LaLiOSe [P4/nmm] by vdW-DF-C09 -> ΔEf -2.61 eV atom⁻¹